| crystal | space group | system | theory | remark | result |
|---|---|---|---|---|---|
| HfN | Fm-3m | (111) surface, 15.7 Å slab, relaxed in the 1×1 cell, cut between atomic planes 1.31 Å apart, with N outermost on one side and Hf on the other, on the side cut with N outermost, for the Hf atom 0.78 Å below the outermost atom | r2SCAN | r2SCAN probably overstates the clean faces' magnetism | outward displacement from the bulk site 0.25 Å; lateral displacement from the bulk site 0.00 Å; Bader charge 2.25 e; shortest Hf-N distance 2.002 Å; atomic magnetic moment 0.00 μB |
| silicon carbide | #186 | (101̄0) surface plane, 6H polytype, 16.0 Å slab, relaxed in the 1×1 cell, a cut that shares one atomic plane's atoms between the two sides, with Si and C outermost on both sides, for the Si atom 0.76 Å below the outermost atom | r2SCAN | may depend on the slab's thickness | outward displacement from the bulk site 0.02 Å; lateral displacement from the bulk site 0.07 Å; Bader charge 2.06 e; shortest Si-C distance 1.877 Å; atomic magnetic moment 0.27 μB |
| Sc | P63/mmc | (01-12) surface, 15.4 Å slab, relaxed in the 1×1 cell, cut between atomic planes 1.29 Å apart, for the Sc atom 2.31 Å below the outermost atom | r2SCAN | a lower, probably false magnetic state was set aside | outward displacement from the bulk site 0.07 Å; lateral displacement from the bulk site 0.01 Å; shortest Sc-Sc distance 3.103 Å |
| Ir | Fm-3m | step along [1-12] on the (110) surface, unreconstructed, one layer high, from the vicinal (7 5 -1) surface with terraces 6.6 Å wide, for the Ir atom with 8 neighbours within 3.25 Å | PBEsol | - | outward displacement from the bulk site (normal to the vicinal surface) -0.09 Å; mean change in its bond lengths from the bulk -1.7 %; centre of its occupied d states (relative to the Fermi level) -3.12 eV |
| cobalt | #194 | step running along [1̄21̄0] that results from misorientation towards (0001) on the (101̄1) surface, unreconstructed, terrace ending in a close pair of planes, one layer high, from the vicinal (10-12) surface with terraces 5.5 Å wide, second lowest-energy edge termination in PBEsol, whose least coordinated atom is Co with 7 neighbours, for the Co atom with 9 neighbours within 2.92 Å | PBEsol | - | outward displacement from the bulk site (normal to the vicinal surface) -0.03 Å; mean change in its bond lengths from the bulk -0.9 %; centre of its occupied d states (relative to the Fermi level) -2.08 eV; atomic magnetic moment 1.71 μB |
| W | Im-3m | step along [01-1] (that of faces tilted towards (111)) on the (211) surface, unreconstructed, one layer high, from the vicinal (855) surface with terraces 11.8 Å wide, mean over the W atoms with 8 neighbours within 3.28 Å | PBEsol | - | outward displacement from the bulk site (normal to the vicinal surface) -0.17 Å; mean change in its bond lengths from the bulk -2.9 %; centre of its occupied d states (relative to the Fermi level) -2.25 eV |
| Cu-Pt compound Cu₃Pt | #221 | (1 0 0) surface plane, L12 structure, 18.4 Å slab, relaxed in the 1×1 cell, cut between atomic planes 1.84 Å apart, with Cu and Pt outermost on one side and Cu on the other, on the side cut with Cu and Pt outermost, for the Cu atom 0.01 Å below the outermost atom | r2SCAN | - | outward displacement from the bulk site -0.03 Å; lateral displacement from the bulk site 0.00 Å; Bader charge 0.24 e; shortest Cu-Cu distance 2.57 Å |
| BN | F-43m | (100) surface, 18.0 Å slab, relaxed in the 1×1 cell, cut between atomic planes 0.90 Å apart, with B outermost on one side and N on the other, on the side cut with B outermost, for the outermost B atom | r2SCAN | may depend on the slab's thickness | outward displacement from the bulk site -0.05 Å; lateral displacement from the bulk site 0.00 Å; Bader charge 1.26 e; shortest B-N distance 1.531 Å; atomic magnetic moment 0.22 μB |